| crystal | space group | case | method | result |
|---|---|---|---|---|
| wurtzite aluminum nitride | P63mc, hexagonal | Hg_Al, μ_tot(q = 0) = 1 μB, μ_tot(q = -1) = 0 μB | HISS | ΔQ (0/-1) 2.37 amu^½ Å; maximum ionic displacement between the 0 and -1 charge states 0.15 Å |
| isolated neutral Nb–In atom pair | - | putative electronic ground state | scalar-relativistic r2SCAN | HOMO energy at 2.4 Å -3.68 eV |